r2SCAN on HSE06 geometries predicts that Mg on Si's site next to N on O's site in alpha-quartz SiO2 (P3221) (charge 0, spin 1/2, about C1 symmetry, nucleus: O with 1 Si at 1.56 Å and 1 Mg at 1.85 Å, 2.85 Å from the atom with the most spin) has a CQ(¹⁷O) of -2.16 MHz and a Voronoi spin population of the atom of 0.021 electrons.

hybrid DFT (HSE06) gives substitutional titanium on the hafnium site paired with an oxygen-site vacancy in m-HfO2 (charge -1, spin 1/2, on the O site with 3 Hf at a mean 2.08 Å, about C1 symmetry, nucleus: O with 2 Hf at 2.02 to 2.09 Å and 1 Ti at 2.04 Å, 2.04 Å from the atom with the most spin) (remark: the sign means little, as η is near 1) a CQ(¹⁷O) of 0.78 MHz and an EFG asymmetry parameter η of 0.98.

r2SCAN on HSE06 geometries gives a vacancy of Hf next to a vacancy of O in HfZrO4 (Pc) (polar orthorhombic phase, Hf and Zr in alternate (001) planes, charge -3, spin 1/2, on the O site with 2 Hf and 1 Zr at a mean 2.11 Å, about C1 symmetry, nucleus: O with 2 Hf at 2.05 to 2.25 Å and 2 Zr at 2.15 to 2.27 Å, 5.44 Å from the atom with the most spin) a CQ(¹⁷O) of -1.10 MHz and a Voronoi spin population of the atom of 0.011 electrons.

r2SCAN on HSE06 geometries predicts that a zirconium interstitial in m-ZrO2 (charge -1, spin 1/2, about C1 symmetry, nucleus: O with 4 Zr at 2.10 to 2.30 Å, 2.21 Å from the atom with the most spin) has a CQ(¹⁷O) of -0.90 MHz and a Voronoi spin population of the atom of 0.050 electrons.

r2SCAN on HSE06 geometries gives substitutional yttrium on the aluminum site in alpha-Al2O3 (charge +1, spin 1/2, about C1 symmetry, nucleus: O with 4 Al at 1.87 to 2.01 Å, 2.49 Å from the atom with the most spin) (remark: the sign means little, as η is near 1) a CQ(¹⁷O) of 0.99 MHz.

r2SCAN on HSE06 geometries predicts that a hafnium-site vacancy in HfSiO4 (I41/amd, #141) (charge +2, spin 1, about C2 symmetry, nucleus: O with 1 Si at 1.70 Å and 1 Hf at 2.34 Å, with the most spin, mean of 2 alike) (remark: the state is in doubt) has a CQ(¹⁷O) of -13.0 MHz and a Voronoi spin population of the atom of 0.806 electrons.

r2SCAN on HSE06 geometries predicts that substitutional phosphorus on the oxygen site in InGaZnO4 (P2/m, #10) (Ga and Zn ordered in rows, charge +2, spin 1/2, on the O site with 2 Ga and 2 Zn at a mean 2.03 Å, about C1 symmetry, nucleus: O with 1 Ga at 1.97 Å and 3 In at 2.18 to 2.38 Å, 2.73 Å from the atom with the most spin) (remark: this charge is never the stable one) has a CQ(¹⁷O) of -1.73 MHz and a Voronoi spin population of the atom of 0.054 electrons.